DFT results

crystal, space group, system, method, energy of substitution [eV]
Y3Si2I, P-3m1, "P substituting for Si, 1 in 8", PBEsol, -2.2